{"formula": "m-ZrO₂", "case": "nitrogen–nitrogen complex (NO–NO), charge +2, spin 1, on the O site with 3 Zr at a mean 2.09 Å and the O site with 3 Zr at a mean 2.09 Å, about C1 symmetry, nucleus: Zr with 5 O at 2.03 to 2.17 Å and 2 N at 2.23 to 2.38 Å, 2.23 Å from the atom with the most spin", "xc": "HSE06", "remark": "the ground state is unsure; the sign means little, as η is near 1", "CQ(⁹¹Zr) [MHz]": 40.9, "asymmetry of the EFG tensor": 0.95}